Computed values

the gas-phase ion-pair formation e⁻ + HfCl(NMe2) → Hf(NMe2)⁺ + Cl⁻ + e⁻ was studied in B2GP-PLYP-D3(BJ)//ωB97X-D3(BJ) (remark: not checked against measurements; the spin-orbit correction may lower a closed shell slightly too much), where its thermochemical threshold energy at 0 K equals 7.59 eV.